- Cu$_2$GeSe$_2$Te$_2$Zn (C2): HSE06 formation enthalpy -0.39 eV atom⁻¹
- N$_2$YZr (R-3m): r2SCAN formation enthalpy -1.97 eV atom⁻¹
- Fe$_2$Ho$_3$Ni$_7$ (R-3m): r2SCAN formation enthalpy -0.35 eV atom⁻¹
- melilite-type Ba$_2$CuGe$_2$O$_7$: r2SCAN formation enthalpy -2.18 eV atom⁻¹
- AlLa$_7$O$_{48}$Y$_{24}$ (R-3): HSE06 formation enthalpy -3.62 eV atom⁻¹
- AuCo$_8$Ge$_8$Te$_7$ (P1): r2SCAN formation enthalpy -0.04 eV atom⁻¹
- CdCl$_8$Li$_6$ (Fm-3m): r²SCAN+rVV10 formation enthalpy -1.98 eV atom⁻¹
- Y31TiAg32 (Im-3m): LDA formation enthalpy -0.34 eV atom⁻¹
- Ga$_{16}$HHo$_4$Pd$_4$ (Cm), treated as non-magnetic: r2SCAN formation enthalpy -0.55 eV atom⁻¹
- Al$_3$IrTi$_2$ (P6$_3$/mmc), treated as non-magnetic: r2SCAN formation enthalpy -0.69 eV atom⁻¹
- BiS$_2$Sc$_4$ (Pnma): r²SCAN+rVV10 formation enthalpy -1.48 eV atom⁻¹
- IrMgO$_6$Sr$_3$ (R-3c): r2SCAN formation enthalpy -2.50 eV atom⁻¹
- Ca2ZrO4 (Pbca): r2SCAN formation enthalpy -3.46 eV atom⁻¹
- Ca2MgSi2O7 (P-421m): r2SCAN formation enthalpy -3.23 eV atom⁻¹ [experiment: formation enthalpy = -3877.2 kJ/mol (akermanite, 298 K)]
- Li$_{15}$Sn$_4$ (I-43d): r2SCAN formation enthalpy -0.40 eV atom⁻¹
- Li$_4$O$_{12}$Si$_3$Sn$_2$ (R-3c): r2SCAN formation enthalpy -2.44 eV atom⁻¹
- Ba$_{24}$O$_{36}$Sr$_{11}$Yb (Pmm2): r2SCAN formation enthalpy -2.81 eV atom⁻¹
- Ga$_{11}$Nb$_{18}$Sb (C2): r2SCAN formation enthalpy -0.42 eV atom⁻¹
- AsCaP$_2$ (P-1): HSE06 formation enthalpy -0.64 eV atom⁻¹
- Cr$_8$Fe$_3$MgO$_{16}$ (P-4m2): HSE06 formation enthalpy -2.28 eV atom⁻¹
- MnO$_{32}$Se$_8$Te$_7$ (P1): r2SCAN formation enthalpy -0.94 eV atom⁻¹
- Ag$_4$Ge$_2$S$_7$Zn (Cc): HSE06 formation enthalpy -0.41 eV atom⁻¹
- Hf3Se2 (P63/mmc): r2SCAN formation enthalpy -1.10 eV atom⁻¹
- Na3AsS3 (P213): r2SCAN formation enthalpy -1.03 eV atom⁻¹